First-principles data

| Compound | Symmetry | Functional | Voigt–Reuss–Hill shear modulus [GPa] | Young's modulus E in the Hill approximation [GPa] | Maximum zone-centre vibrational frequency of the computational cell [cm⁻¹] | Mixing enthalpy with respect to Pnma ZrPdGe and Pnma HfPdGe [meV per atom] | Voigt-Reuss-Hill Poisson ratio ν<sub>VRH</sub> | Longitudinal sound speed in the polycrystalline material [km/s] |
|---|---|---|---|---|---|---|---|---|
| Pd<sub>4</sub>ZrHf<sub>3</sub>Ge<sub>4</sub> | Pm, monoclinic | PET-OMat-S+D3(BJ) (machine-learned potential) | 77.70 | 201.3 | 254.2 | -0.539 | 0.295 | 4.883 |